| crystal | system | method | remark | isotropic C-13 hyperfine coupling of the atom with the most spin (charge state -3) [MHz] |
|---|---|---|---|---|
| Si vacancy near the SiO2/4H-SiC(11-20) interface | 0.7 Å into 4H-SiC from interface 1, site bonded to 3 C + 1 O | HSE06 | one site in one model; this method missed its lab check | 100.6 |